{"compound": "SrCu2O2", "space_group": "I41/amd", "system": "gap: HSE06, wavelength: 589, thickness: 500", "method": "an independent-particle absorption spectrum (r2SCAN, shifted to HSE06's gap)", "Abbe's number": 11.9}
{"compound": "Lu₂LiRbS₄", "space_group": "R3̄m", "system": "gap: HSE06, wavelength: 589, thickness: 500", "method": "an independent-particle absorption spectrum (r2SCAN+rVV10, shifted to HSE06's gap)", "Abbe's number": 17.4}
{"compound": "CaSrF₄", "space_group": "R3̄m", "system": "gap: HSE06, wavelength: 589, thickness: 500", "method": "an independent-particle absorption spectrum (r2SCAN, shifted to HSE06's gap)", "Abbe's number": 105.9}
{"compound": "ScHoS₃", "space_group": "R32", "system": "gap: HSE06, wavelength: 589, thickness: 500", "method": "an independent-particle absorption spectrum (PBE, shifted to HSE06's gap)", "Abbe's number": 9.1}
{"compound": "Al3CrO6", "space_group": "R3", "system": "gap: HSE06, wavelength: 589, thickness: 500", "method": "an independent-particle absorption spectrum (r2SCAN+U, shifted to HSE06's gap)", "Abbe's number": 56.3}
{"compound": "MoKCs₂F₆", "space_group": "Fm3̄m", "system": "gap: HSE06, wavelength: 589, thickness: 500", "method": "an independent-particle absorption spectrum (r2SCAN, shifted to HSE06's gap)", "Abbe's number": 77.9}
{"compound": "CuLaOS", "space_group": "P4/nmm", "system": "gap: HSE06, wavelength: 589, thickness: 500", "method": "an independent-particle absorption spectrum (r2SCAN, shifted to HSE06's gap)", "Abbe's number": 13.5}
{"compound": "AgLiF₄", "space_group": "C2/m", "system": "gap: HSE06, wavelength: 589, thickness: 500", "method": "an independent-particle absorption spectrum (r2SCAN, shifted to HSE06's gap)", "Abbe's number": 14.3}
{"compound": "Zn₂HgCl₆", "space_group": "C2/m", "system": "gap: HSE06, wavelength: 589, thickness: 500", "method": "an independent-particle absorption spectrum (r2SCAN+rVV10, shifted to HSE06's gap)", "Abbe's number": 31.2}